Crystal & System & Theory & Remark & Bulk-referenced IP of the surface with the higher vacuum energy [eV] & Ionisation energy I from bulk E$_{v}$ at the face with lower E$_{vac}$ [eV] \\
\hline
a free-standing (011) film of 8 cation layers cut from monoclinic (P21/c) Hf0.5Zr0.5O2 & Hf and Zr in alternate planes, with 3 NH3 taken up on each face per 38 Å² cell & one-shot HSE06 on r2SCAN+rVV10 orbitals and geometries & this method missed its lab check; sensitive to the arrangement of H; the k-mesh can miss a band edge & 5.18 & 5.12 \\